DFT results

* Pb6CdS7 [I4/mmm], -1% biaxial strain in the (001) plane: r2SCAN meta-GGA strain energy per atom 2.499 meV atom⁻¹, ⟨σ∥⟩ (tension positive) -1.479 GPa
* trigonal Ni₅Cu₇ [P3m1], -1.2% equibiaxial strain in (0001): MEAM (force field) strain energy per atom 3.715 meV atom⁻¹, ⟨σ∥⟩ (tension positive) -4.501 GPa
* tetragonal Y₂Pt₂In [P4/mbm], +1.5% equibiaxial strain in (001): SevenNet-l3i5 (machine-learned potential) strain energy per atom 3.310 meV atom⁻¹, ⟨σ∥⟩ (tension positive) 1.580 GPa
* AgInTeS [I212121], -1% uniaxial strain along [100]: r2SCAN meta-GGA strain energy per atom 0.202 meV atom⁻¹, stress along the uniaxial loading direction (positive for tension) -0.213 GPa
* monoclinic RhAg₃Cu₄ [P2/m], +0.8% equibiaxial strain in (001): PET-OMAD-S (machine-learned potential) strain energy per atom 1.408 meV atom⁻¹, ⟨σ∥⟩ (tension positive) 2.017 GPa
* rocksalt YN, -0.8% equibiaxial strain in (110): MACE-MPA-0+D3(BJ) (machine-learned potential) strain energy per atom 2.203 meV atom⁻¹, ⟨σ∥⟩ (tension positive) -3.086 GPa
* chalcopyrite CdSnAs2 [I-42d], -1.5% biaxial strain in the (001) plane: PET-OMat-S (machine-learned potential) strain energy per atom 2.043 meV atom⁻¹, ⟨σ∥⟩ (tension positive) -0.774 GPa
* orthorhombic HfS₃ [Cmcm], biaxially strained by +2% in the (010) plane, cell otherwise fixed: rev-vdW-DF2 strain energy per atom 7.302 meV atom⁻¹, ⟨σ∥⟩ (tension positive) 2.881 GPa
* AlIn3Br12 [C2], +1.6% biaxial strain in the (100) plane: rev-vdW-DF2 strain energy per atom 2.141 meV atom⁻¹, ⟨σ∥⟩ (tension positive) 0.772 GPa
* trigonal Cd₂SeTe [P3m1], sheared by +3% between the [0001] and [112̄0] axes: MACE-MPA-0+D3(BJ) (machine-learned potential) strain energy per atom 0.885 meV atom⁻¹, τ 0.292 GPa
* hexagonal ZnTe [P6₄22], -2.4% equibiaxial strain in (112̄0): PET-MAD-S 1.6 (machine-learned potential) strain energy per atom 10.17 meV atom⁻¹, ⟨σ∥⟩ (tension positive) -2.634 GPa
* tetragonal CaCuAsF [P4/nmm], uniaxial [100] strain of +1%, laterally clamped: PET-OMat-S (machine-learned potential) strain energy per atom 0.517 meV atom⁻¹, stress along the uniaxial loading direction (positive for tension) 0.981 GPa
* Ba2Au4Zn3Ga [P-4m2], +4.5% biaxial strain in the (001) plane: MACE-MPA-0 (machine-learned potential) strain energy per atom 14.13 meV atom⁻¹, ⟨σ∥⟩ (tension positive) 2.230 GPa
* trigonal PbZn₇O₈ [P3m1], +3% equibiaxial strain in (0001): PET-OMAD-S (machine-learned potential) strain energy per atom 12.47 meV atom⁻¹, ⟨σ∥⟩ (tension positive) 5.120 GPa
* NbAs2 [C2/m], -1.2% biaxial strain in the (001) plane: HSE06 hybrid DFT strain energy per atom 5.427 meV atom⁻¹, ⟨σ∥⟩ (tension positive) -3.980 GPa
* rhombohedral MgGeO₃ [R3], biaxially strained by -3.6% in the (0001) plane, cell otherwise fixed: PET-OMAD-S+D3(BJ) (machine-learned potential) strain energy per atom 41.27 meV atom⁻¹, ⟨σ∥⟩ (tension positive) -21.03 GPa
* monoclinic KCN₅O₂ [Cc], biaxially strained by -1.5% in the (001) plane, cell otherwise fixed: DFT (PBEsol) strain energy per atom 1.291 meV atom⁻¹, ⟨σ∥⟩ (tension positive) -0.591 GPa
* UNiP2 [P4/nmm], +1.5% biaxial strain in the (001) plane: PET-OMat-S (machine-learned potential) strain energy per atom 4.645 meV atom⁻¹, ⟨σ∥⟩ (tension positive) 2.953 GPa
* chalcopyrite ZnSnAs2 [I-42d], +0.75% biaxial strain in the (001) plane: r2SCAN meta-GGA strain energy per atom 0.784 meV atom⁻¹, ⟨σ∥⟩ (tension positive) 0.700 GPa
* cubic KMnCl₃, -3% equibiaxial strain in (111): MACE-MPA-0 (machine-learned potential) strain energy per atom 9.550 meV atom⁻¹, ⟨σ∥⟩ (tension positive) -2.023 GPa
* Ba3SrGe2O8 [Amm2], +3% shear strain between [100] and [010]: BEEF-vdW strain energy per atom 2.078 meV atom⁻¹, τ 1.473 GPa
* CaNi2As2 [P4/nmm], -3% biaxial strain in the (001) plane: DFT (PBEsol) strain energy per atom 13.99 meV atom⁻¹, ⟨σ∥⟩ (tension positive) -4.623 GPa
* CrOCl, isolated sheet, in-plane uniaxial ε = -1%, ⊥ shortest lattice translation: PET-OMat-S (machine-learned potential) strain energy per atom 1.075 meV atom⁻¹, 2D uniaxial stress σ (positive in tension) -1.655 N/m
* trigonal Al₆N₂P₃As [P3m1], -1% equibiaxial strain in (0001): DFT (PBEsol) strain energy per atom 2.162 meV atom⁻¹, ⟨σ∥⟩ (tension positive) -1.901 GPa